crystal	symmetry	system	functional	remark	result
UO2	Fm-3m	neutral U vacancy, 24-atom cell	r²SCAN+SOC	-	total magnetization of the cell 9.143 Bohr magnetons; largest atomic spin magnetic moment 1.449 Bohr magnetons; maximum absolute local orbital moment 0.979 Bohr magnetons
CmPd$_3$	-	(111)-oriented film, about 7 Å thick, with Zr for the outermost Cm	DFT-LDA	-	calculated bandgap energy 0.0 eV
Ta$_3$NbW$_4$ intermetallic	Pmmm	neutral niobium on the tantalum site (site 1 of 2), 32-atom cell	mTASK	-	electronic density of states near the Fermi level (within about 0.4 eV) 0.685 states/eV per atom
Rh2Pd13	P-1	(001) surface, 7.6 Å film	r2SCAN meta-GGA	doubtful	largest atomic spin magnetic moment 1.538 Bohr magnetons
Pd$_7$Au$_6$Sn$_3$ intermetallic	P4/mmm	-	TASK	-	electronic density of states near the Fermi level (within about 0.4 eV) 0.329 states/eV per atom
(100)-oriented BeAg2SnS4 surface	I-42m, No. 121	film 5.2 angstroms in thickness	HSE06 hybrid DFT	-	surface energy per unit area 0.6 J/m2
PdCu4	C2/m	-	MEAM (force field)	-	elastic stiffness coefficient c$_{44}$ 79.04 GPa; ν$_{VRH}$ 0.354; longitudinal sound speed in the polycrystalline material 4.720 km/s; S-wave velocity of the polycrystalline material 2.244 km/s; elastic-constant Debye temperature T$_D$ 328.7 K
SrCa8Pd6	R-3	-	DFT (PBEsol)	-	elastic stiffness coefficient c$_{33}$ 66.46 GPa; elastic stiffness coefficient c$_{44}$ 25.69 GPa; ν$_{VRH}$ 0.311; longitudinal sound speed in the polycrystalline material 3.909 km/s; S-wave velocity of the polycrystalline material 2.046 km/s; elastic-constant Debye temperature T$_D$ 230.9 K